First-principles data

r2SCAN+U run on K3Mg2NiF9 in P-3m1 finished: net moment = 0.0 μB per atom
DFT-r2SCAN run on Hf4IrGa3 in Pmm2 finished: shear modulus = 67.9 GPa, Young's modulus = 176 GPa, Poisson ratio = 0.30, density = 12.5 g/cm³, hydrostatic bulk modulus = 146 GPa, universal anisotropy index = 2.0